Calculated properties

Within M06-SX, AuGaI4 in I-4, No. 82 (constrained to the AgGaI4 lattice) is found to have a calculated smallest valence-to-conduction band gap at the same k-point of 3.167 eV.
Cs2KRbPt2C4 in Cm, No. 8 (-3% biaxial strain parallel to (010)) was studied in GLLB-SC, where its calculated smallest valence-to-conduction band gap at the same k-point equals 2.422 eV.
Within r2SCAN+rVV10, Sb2STeSe in P2/m, No. 10 (remark: doubtful: the gap is so narrow that the bands may be crossed or inverted) is found to have a calculated smallest valence-to-conduction band gap at the same k-point of 0.051 eV.
TlMgZnBO3Br2 in R3, No. 146 was studied in HSE06, where its calculated smallest valence-to-conduction band gap at the same k-point equals 5.133 eV.
In2CN2O2 in P63/mmc was studied in HSE06, where its calculated smallest valence-to-conduction band gap at the same k-point equals 3.404 eV.
Experiment gives Al0.5In0.5N (alloy, wurtzite, P63mc) an optical gap of 2.56 eV (film, sputtered on sapphire, degenerate n-type 10^20-10^21 cm-3, Burstein-Moss shifted). Within evGW0@r2SCAN, InAlN2 in R3m, No. 160 (-1.5% biaxial strain parallel to (10-10)) is found to have a calculated smallest valence-to-conduction band gap at the same k-point of 2.125 eV.
Experimentally, BeO (P63mc) has a band gap of 10.5 eV. Within GW (G0W0@HSE06), rock-salt BeO is found to have a calculated smallest valence-to-conduction band gap at the same k-point of 11.85 eV.
Within LDA, BeCu2GeS4 in I-42m is found to have a calculated smallest valence-to-conduction band gap at the same k-point of 0.445 eV.